Simulation summary

Within r²SCAN, cesium tetragermanate [P6₃/m, no. 176] is found to have an E_ST (hole) of 0.75 eV and a depth of the in-gap state of the self-trapped hole of 2.22 eV.

Sc₂₄Mg₈B₃₂F₃ [P3m1, no. 156] was studied in r²SCAN, where its particle flatness (Wulff model) equals 3.14, its surface area fraction of the dominant form on the equilibrium crystal shape equals 54 %, its surface energy weighted by Wulff facet area fractions equals 1.07 J/m², its formation energy at a particle size of 5 nm equals -0.737 eV/atom and its Wulff crystal sphericity equals 0.75.

Within r²SCAN, SrCa₂(O₂)₃ [C2/c, no. 15] is found to have a heat of formation of -2.1 eV/atom.

Within r²SCAN+rVV10, LuAcS₃ [Cmcm, no. 63] is found to have a net magnetization of 0.0 μB/atom.

Within r²SCAN+D4, La₆(NH₂)₂As₅ [C2/m, no. 12] is found to have a crystal density of 5.58 g/cm3, a decomposition energy (negative if stable) of 58 meV/atom and a density of states at the Fermi energy of 0.19 per eV per atom.

Within GGA-PBEsol, UZrN2 [R-3m] is found to have a largest atom-resolved magnetic moment of 0.80 Bohr magnetons, a saturation magnetisation μ_0M_s of 0.00 T, a magnitude of the spin polarization at the Fermi level of 0.00 % and an E(lowest non-FM order) − E(FM) of -7 meV per magnetic atom.

Within r²SCAN, the (111) surface of Ba2TiTaO6 [Fm-3m] is found to have a work function of 2.1 eV.

ScAl2Se4 [R-3m] (no spin) was studied in r²SCAN+rVV10, where its calculated energy band gap equals 0.0 eV.

Within r²SCAN+rVV10, C3H3N3S3 [P-1] is found to have a net magnetization of 0.0 μB/atom.

Within HSE, BaAlGeN₃ [Pmc2₁, no. 26] is found to have a V/N of 14 Å³/atom.

OsGa₂ [Fddd, no. 70] was studied in r²SCAN, where its crystal density equals 12.92 g/cm3 and its crystal binding energy relative to isolated atoms equals 4.80 eV/atom.

Within GGA-PBEsol, KBaMg2AgAs3 [P63mc] is found to have a heat of formation of -0.6 eV/atom.